Relaxed structures from a DFT study of Sr on Hf's site next to Sr on Hf's site in HfZrO4 (Pc)

They can include metastable forms and reference structures, such as a clean host or a free molecule. Learned potentials proposed many of the starting structures, and made any amorphous part.

A periodic cell (Hf22O96Sr2Zr24, charge -2), relaxed in HSE06:
144
Lattice="-5.2703 -10.0914 5.0721 -5.2277 5.0457 -10.1443 5.2845 -5.0457 -10.1443" pbc="T T T"
Zr -0.155 -1.146 -17.814
O -1.533 -5.024 -16.547
O -1.433 0.353 -16.497
O -0.724 -1.899 -16.069
Hf -2.425 -1.108 -15.26
Hf -2.49 -6.276 -15.179
Sr -0.139 -3.763 -15.018
O -3.885 -5.248 -13.952
O -1.256 0.225 -13.97
O -3.819 -0.191 -13.929
O -1.405 -5.077 -13.754
O -1.87 -7.389 -13.462
O -1.818 -2.255 -13.496
O -4.526 -7.912 -13.418
O -4.513 -2.874 -13.393
O 0.875 -2.749 -13.144
Zr -5.39 -6.234 -12.688
Zr -2.781 -3.903 -12.667
Zr -0.144 -1.122 -12.67
Zr -2.759 1.195 -12.682
Zr -2.74 -8.975 -12.636
Zr -0.139 -6.283 -12.634
Zr 2.461 -3.911 -12.6
O -4.131 -10.173 -11.509
O -1.251 -9.837 -11.482
O -4 -5.238 -11.403
O 3.901 -4.89 -11.399
O -3.996 -0.182 -11.396
O -1.377 0.193 -11.423
O 1.221 -5.255 -11.34
O -1.384 -4.84 -11.324
O -3.32 -2.86 -10.866
O -5.919 -2.166 -10.856
O -3.307 -7.903 -10.848
O -5.922 -7.17 -10.829
O -0.692 -7.224 -10.808
O -0.686 -2.17 -10.826
O -3.293 2.164 -10.823
O 1.986 -2.949 -10.661
Hf -5.082 -8.906 -10.158
Hf -2.422 -1.201 -10.168
Sr -2.591 -11.495 -10.135
Hf 0.16 -8.972 -10.143
Hf -2.435 -6.225 -10.106
Hf 2.798 -6.234 -10.142
Hf -5.059 -3.87 -10.148
Hf 0.174 -3.88 -10.112
Hf -5.052 1.184 -10.129
O 1.419 -5.267 -8.85
O -3.809 -5.186 -8.871
O -6.444 -4.848 -8.89
O 4.031 -4.833 -8.906
O -3.823 -0.232 -8.871
O -6.442 0.186 -8.887
O -1.154 0.172 -8.944
O -3.978 -10.167 -8.809
O -1.173 -9.886 -8.821
O -1.197 -4.856 -8.828
O 3.327 -7.245 -8.384
O -7.131 -2.189 -8.362
O 0.694 -7.923 -8.315
O -4.533 -7.834 -8.349
O -7.178 -7.19 -8.31
O -1.924 -7.205 -8.302
O -4.555 -2.864 -8.325
O 0.658 -2.917 -8.265
O -1.917 -2.153 -8.338
O -4.494 2.177 -8.327
O -1.805 -12.363 -8.028
Zr -2.644 1.128 -7.813
Zr -0.165 -11.282 -7.588
Zr -2.772 -8.94 -7.641
Zr 2.446 -8.92 -7.607
Zr -5.386 -6.202 -7.61
Zr -0.151 -6.237 -7.598
Zr -8.046 -3.891 -7.643
Zr -2.773 -3.827 -7.587
Zr 2.454 -3.844 -7.629
Zr -5.503 -1.216 -7.612
Zr -0.116 -1.185 -7.602
O -9.259 -5.247 -6.361
O -6.647 -4.826 -6.352
O -1.304 0.115 -6.413
O -3.996 -10.291 -6.305
O 1.173 -10.26 -6.319
O -1.412 -9.886 -6.31
O -4.024 -5.186 -6.319
O 1.216 -5.223 -6.322
O -1.415 -4.837 -6.305
O -3.799 0.08 -6.261
O -8.601 -2.881 -5.854
O -3.317 1.393 -5.851
O -3.319 -7.887 -5.818
O 1.944 -7.909 -5.782
O -5.948 -7.225 -5.812
O -0.691 -7.205 -5.764
O 1.905 -2.846 -5.757
O -3.367 -2.742 -5.821
O -5.941 -2.159 -5.785
O -0.702 -2.196 -5.761
O -0.648 -12.227 -5.648
Hf 0.192 -13.961 -5.064
Hf -2.434 -11.281 -5.064
Hf -5.018 -8.895 -5.098
Hf 0.165 -8.918 -5.072
Hf -7.68 -6.196 -5.104
Hf -2.438 -6.215 -5.065
Hf -5.081 -3.855 -5.051
Hf 0.18 -3.869 -5.058
Hf -2.393 -1.14 -5.005
O -9.066 -5.218 -3.859
O -6.427 -4.929 -3.863
O -3.834 -10.292 -3.803
O -1.227 -9.885 -3.8
O -3.799 -5.218 -3.81
O -1.194 -4.862 -3.793
O -1.172 0.182 -3.824
O -3.824 -0.311 -3.682
O -4.508 -7.913 -3.323
O -7.178 -7.203 -3.284
O -1.909 -7.211 -3.255
O -1.958 -12.212 -3.181
O -4.553 -2.921 -3.236
O 0.702 -2.884 -3.229
O -1.892 -2.199 -3.248
Zr -2.763 -8.919 -2.55
Zr -5.39 -6.225 -2.528
Zr -0.141 -6.222 -2.533
Zr -2.777 -3.874 -2.519
Zr -0.147 -1.181 -2.53
O -3.981 -10.296 -1.277
O -1.377 -9.876 -1.267
O -3.983 -5.277 -1.256
O -1.388 -4.855 -1.259
O -5.884 -7.375 -0.887
O -3.278 -7.937 -0.722
O -3.365 -2.874 -0.728
O -0.712 -2.191 -0.708
Hf -2.434 -11.269 -0.015
Hf -5.043 -8.937 -0.035
Hf -2.451 -6.218 -0.022
O -3.834 -10.309 1.257
O -3.836 -5.241 1.259
O -4.515 -7.909 1.755

A periodic cell (Hf22O96Sr2Zr24, charge -2), relaxed in DD-r2SCAN (20.5% exact exchange):
144
Lattice="-5.2573 -10.0683 5.0593 -5.2122 5.0342 -10.1186 5.2723 -5.0342 -10.1186" pbc="T T T"
Zr -0.151 -1.142 -17.769
O -1.523 -5.015 -16.506
O -1.421 0.355 -16.46
O -0.702 -1.878 -16.007
Hf -2.416 -1.104 -15.222
Hf -2.482 -6.263 -15.142
Sr -0.137 -3.758 -14.988
O -3.878 -5.246 -13.92
O -3.812 -0.2 -13.898
O -1.259 0.231 -13.937
O -1.405 -5.062 -13.726
O -1.818 -2.243 -13.454
O -4.518 -7.908 -13.376
O -1.872 -7.363 -13.415
O -4.508 -2.88 -13.349
O 0.859 -2.767 -13.093
Zr -5.372 -6.224 -12.657
Zr -2.73 -8.961 -12.606
Zr -0.137 -6.27 -12.606
Zr -2.772 -3.897 -12.635
Zr 2.46 -3.91 -12.57
Zr -0.142 -1.124 -12.64
Zr -2.748 1.188 -12.649
O -4.113 -10.149 -11.482
O -1.24 -9.816 -11.452
O -3.981 -5.233 -11.373
O 3.902 -4.878 -11.37
O -3.975 -0.188 -11.367
O -1.363 0.192 -11.394
O 1.23 -5.252 -11.314
O -1.37 -4.831 -11.3
O -3.293 -7.892 -10.806
O -5.901 -7.153 -10.787
O -0.684 -7.208 -10.767
O -3.305 -2.862 -10.824
O -5.898 -2.161 -10.817
O -0.679 -2.164 -10.784
O -3.277 2.149 -10.774
O 1.989 -2.953 -10.616
Sr -2.59 -11.481 -10.118
Hf 0.162 -8.956 -10.118
Hf -5.068 -8.891 -10.133
Hf -2.427 -6.213 -10.083
Hf 2.793 -6.222 -10.116
Hf -5.045 -3.867 -10.122
Hf 0.176 -3.877 -10.09
Hf -2.415 -1.199 -10.141
Hf -5.038 1.174 -10.102
O -3.806 -5.186 -8.852
O -6.433 -4.835 -8.872
O 4.015 -4.818 -8.889
O -6.429 0.189 -8.866
O -1.156 0.175 -8.926
O -3.973 -10.159 -8.793
O -1.175 -9.864 -8.806
O 1.409 -5.266 -8.833
O -1.201 -4.841 -8.812
O -3.819 -0.241 -8.849
O 0.685 -7.92 -8.282
O -4.529 -7.836 -8.314
O -7.168 -7.165 -8.276
O -1.926 -7.182 -8.271
O 3.311 -7.219 -8.347
O -4.549 -2.872 -8.295
O -7.116 -2.178 -8.332
O -1.919 -2.14 -8.307
O -4.49 2.156 -8.289
O 0.646 -2.927 -8.234
O -1.819 -12.319 -7.989
Zr -2.636 1.126 -7.793
Zr -0.161 -11.257 -7.571
Zr -2.762 -8.927 -7.626
Zr 2.442 -8.905 -7.589
Zr -5.369 -6.191 -7.591
Zr -0.15 -6.224 -7.58
Zr -8.021 -3.886 -7.625
Zr -2.763 -3.824 -7.571
Zr 2.449 -3.839 -7.615
Zr -5.479 -1.211 -7.587
Zr -0.113 -1.185 -7.587
O -1.293 0.114 -6.398
O -3.976 -10.276 -6.292
O 1.178 -10.243 -6.303
O -1.398 -9.861 -6.296
O -9.224 -5.244 -6.346
O -4.003 -5.182 -6.304
O 1.221 -5.216 -6.308
O -6.619 -4.814 -6.337
O -1.402 -4.826 -6.29
O -3.789 0.066 -6.25
O -3.305 -7.877 -5.792
O 1.95 -7.899 -5.755
O -5.929 -7.208 -5.782
O -8.573 -2.883 -5.829
O -3.355 -2.743 -5.797
O -5.921 -2.154 -5.756
O -3.295 1.372 -5.819
O -0.682 -7.186 -5.736
O 1.903 -2.847 -5.73
O -0.696 -2.189 -5.732
O -0.64 -12.198 -5.622
Hf 0.193 -13.935 -5.053
Hf -2.426 -11.258 -5.055
Hf -5.003 -8.882 -5.089
Hf 0.166 -8.902 -5.061
Hf -7.66 -6.183 -5.092
Hf -2.431 -6.202 -5.054
Hf -5.066 -3.852 -5.04
Hf 0.18 -3.865 -5.046
Hf -2.388 -1.138 -4.994
O -9.05 -5.219 -3.853
O -6.419 -4.911 -3.855
O -3.83 -10.279 -3.8
O -1.228 -9.86 -3.796
O -3.796 -5.217 -3.804
O -1.198 -4.847 -3.787
O -1.179 0.19 -3.816
O -3.822 -0.322 -3.681
O -4.506 -7.91 -3.306
O -7.171 -7.175 -3.259
O -1.961 -12.176 -3.163
O -1.913 -7.187 -3.237
O -4.547 -2.929 -3.218
O 0.692 -2.892 -3.208
O -1.894 -2.186 -3.229
Zr -2.755 -8.904 -2.545
Zr -5.374 -6.212 -2.523
Zr -0.14 -6.209 -2.527
Zr -2.768 -3.87 -2.513
Zr -0.145 -1.18 -2.525
O -3.964 -10.28 -1.276
O -1.367 -9.854 -1.265
O -3.965 -5.272 -1.254
O -1.376 -4.843 -1.254
O -5.862 -7.358 -0.873
O -3.265 -7.928 -0.706
O -3.35 -2.877 -0.71
O -0.705 -2.185 -0.69
Hf -2.429 -11.245 -0.016
Hf -5.031 -8.925 -0.037
Hf -2.444 -6.208 -0.02
O -3.833 -10.296 1.249
O -3.833 -5.241 1.252
O -4.516 -7.905 1.762

A periodic cell (Hf22O96Sr2Zr24, charge -2), relaxed in r2SCAN:
144
Lattice="-5.2808 -10.1022 5.078 -5.2348 5.0511 -10.1561 5.2962 -5.0511 -10.1561" pbc="T T T"
Zr -0.15 -1.149 -17.839
O -1.533 -5.033 -16.563
O -1.429 0.36 -16.517
O -0.708 -1.886 -16.07
Hf -2.426 -1.107 -15.283
Hf -2.494 -6.285 -15.199
Sr -0.136 -3.772 -15.045
O -3.891 -5.265 -13.972
O -1.26 0.234 -13.991
O -3.824 -0.204 -13.948
O -1.407 -5.08 -13.774
O -1.886 -7.388 -13.466
O -1.828 -2.25 -13.508
O -4.542 -7.938 -13.425
O -4.53 -2.892 -13.399
O 0.861 -2.777 -13.14
Zr -2.74 -8.994 -12.654
Zr -0.136 -6.293 -12.653
Zr -5.394 -6.245 -12.706
Zr -2.783 -3.91 -12.684
Zr -0.144 -1.125 -12.689
Zr -2.76 1.193 -12.699
Zr 2.471 -3.926 -12.619
O -4.134 -10.184 -11.521
O -1.246 -9.846 -11.491
O -4 -5.253 -11.413
O 1.233 -5.268 -11.353
O 3.917 -4.893 -11.41
O -3.995 -0.189 -11.406
O -1.372 0.193 -11.435
O -1.378 -4.846 -11.337
O -3.32 -2.869 -10.862
O -5.923 -2.171 -10.855
O -3.307 -7.918 -10.842
O -5.926 -7.179 -10.824
O -0.685 -7.234 -10.803
O -0.683 -2.173 -10.822
O -3.291 2.159 -10.812
O 1.996 -2.959 -10.652
Sr -2.595 -11.516 -10.159
Hf 0.166 -8.988 -10.159
Hf -5.09 -8.921 -10.173
Hf 2.808 -6.243 -10.157
Hf -5.066 -3.881 -10.163
Hf -2.424 -1.203 -10.181
Hf -2.436 -6.234 -10.122
Hf 0.178 -3.889 -10.128
Hf -5.059 1.178 -10.142
O -1.156 0.178 -8.96
O 1.419 -5.288 -8.867
O -3.817 -5.207 -8.885
O -6.457 -4.848 -8.904
O 4.037 -4.831 -8.922
O -3.834 -0.248 -8.883
O -6.455 0.193 -8.898
O -3.986 -10.195 -8.826
O -1.177 -9.896 -8.841
O -1.201 -4.855 -8.843
O 3.321 -7.241 -8.38
O -7.152 -2.184 -8.364
O 0.684 -7.95 -8.313
O -4.554 -7.865 -8.343
O -7.202 -7.186 -8.307
O -1.939 -7.205 -8.301
O -4.573 -2.886 -8.325
O 0.646 -2.939 -8.263
O -1.93 -2.145 -8.339
O -4.515 2.16 -8.322
O -1.829 -12.359 -8.018
Zr -2.649 1.127 -7.824
Zr -2.774 -8.957 -7.656
Zr -8.057 -3.901 -7.656
Zr -0.161 -11.296 -7.601
Zr 2.454 -8.935 -7.62
Zr -5.392 -6.211 -7.621
Zr -0.149 -6.246 -7.61
Zr 2.461 -3.853 -7.647
Zr -2.774 -3.836 -7.602
Zr -5.504 -1.218 -7.618
Zr -0.11 -1.187 -7.619
O -9.267 -5.263 -6.366
O -6.652 -4.828 -6.356
O -1.297 0.115 -6.42
O -3.995 -10.312 -6.312
O 1.18 -10.279 -6.323
O -1.406 -9.893 -6.317
O -4.023 -5.2 -6.324
O 1.224 -5.234 -6.329
O -1.411 -4.84 -6.31
O -3.806 0.059 -6.273
O -3.319 -7.9 -5.811
O 1.957 -7.922 -5.775
O -5.955 -7.234 -5.799
O -0.686 -7.213 -5.755
O -8.612 -2.89 -5.85
O -3.37 -2.747 -5.817
O -5.947 -2.162 -5.774
O -0.698 -2.198 -5.75
O -3.305 1.391 -5.838
O 1.912 -2.854 -5.747
O -0.645 -12.243 -5.64
Hf 0.195 -13.982 -5.073
Hf -2.435 -11.296 -5.076
Hf -5.023 -8.911 -5.11
Hf 0.168 -8.932 -5.082
Hf -7.692 -6.204 -5.112
Hf -2.439 -6.222 -5.075
Hf -5.087 -3.866 -5.062
Hf 0.183 -3.878 -5.068
Hf -2.394 -1.141 -5.017
O -9.085 -5.238 -3.867
O -6.442 -4.927 -3.87
O -3.842 -10.316 -3.814
O -1.229 -9.89 -3.81
O -3.807 -5.237 -3.818
O -1.198 -4.86 -3.801
O -1.181 0.194 -3.83
O -3.836 -0.327 -3.696
O -4.53 -7.94 -3.319
O -7.208 -7.195 -3.266
O -1.973 -12.214 -3.174
O -1.925 -7.208 -3.249
O -4.572 -2.942 -3.231
O 0.691 -2.903 -3.22
O -1.906 -2.191 -3.241
Zr -2.765 -8.933 -2.557
Zr -5.395 -6.234 -2.536
Zr -0.139 -6.23 -2.539
Zr -2.779 -3.883 -2.526
Zr -0.145 -1.183 -2.537
O -3.982 -10.315 -1.278
O -1.374 -9.886 -1.267
O -3.984 -5.29 -1.256
O -1.384 -4.859 -1.256
O -5.883 -7.383 -0.873
O -3.278 -7.952 -0.706
O -3.366 -2.883 -0.713
O -0.708 -2.195 -0.691
Hf -2.437 -11.284 -0.018
Hf -5.051 -8.955 -0.039
Hf -2.453 -6.228 -0.023
O -3.846 -10.335 1.254
O -3.846 -5.262 1.257
O -4.539 -7.935 1.768
